Calculated properties

Formula, Space group, Case, Functional, Remark, ⁵⁹Co NQCC [MHz], Quadrupolar asymmetry parameter ηQ
monoclinic HfO2, "P2_1/c, #14", "interstitial Co atom (Co(i)), charge +2, spin 1/2, about Ci symmetry, nucleus: Co with 4 O at 1.87 to 1.89 Å and 2 Hf at 2.53 Å, part of the defect and with the most spin", HSE06, not checked against measurements, 67.4, 0.26